When HoCr2O5 (P21/c) is calculated with a search for other structures (r2SCAN+U, from learned potentials' guesses), the energy above this phase of the most stable alternative polymorph from a structure search is 23 meV/atom.
We ran a search for other structures (r2SCAN, from learned potentials' guesses) on Mg2Co (Fm-3m) and found that its energy above this phase of the most stable alternative polymorph from a structure search is -396 meV/atom.
When Zn3Fe2SiS8 (Aem2) is calculated with a search for other structures (r2SCAN, from learned potentials' guesses), the energy above this phase of the most stable alternative polymorph from a structure search is 4 meV/atom.
We ran a search for other structures (r2SCAN, from learned potentials' guesses) on Ta2OsSi (P42/n) and found that its energy above this phase of the most stable alternative polymorph from a structure search is 42 meV/atom.